When $\mathrm{Fe_{C}}$ in 4H-silicon carbide (P6$_{3}$mc, no. 186) (4H, Fe_C(k), q = 0, relaxed to an off-site Fe_i–V_C-like geometry, n$_{def}$ = 1×10²⁰ cm⁻³, orientational average) is calculated with HSE06 (partly with r2SCAN force constants) + T-matrix and Boltzmann transport (remark: the same calculation in r2SCAN missed its lab check; from a small supercell, whose images affect the defect strongly), the relative decrease in lattice thermal conductivity κ$_{L}$ at 300 K is 65 % and the defect contribution to the thermal resistivity at 300 K is 4.0 m K/kW.